Simulation summary

With MS-B86bl, we obtain for SnRhIrMn [Pmmm, No. 47] (remark: not the ground state) a net moment of 1.14 μB per atom. Calculations on Ca5VO6 [C2/m] (-2% uniaxial strain along [010]) with r2SCAN meta-GGA (remark: not the ground state) yield a net moment of 0.25 μB per atom. Calculations on NiMnO2 [Cmmm, No. 65] with DFT-LDA yield a net moment of 1.07 μB per atom. Calculations on GaCoOsHf [F-43m, No. 216] (at the lattice parameters of HfFeCoGa) with r2SCAN meta-GGA yield a net moment of 0.00 μB per atom.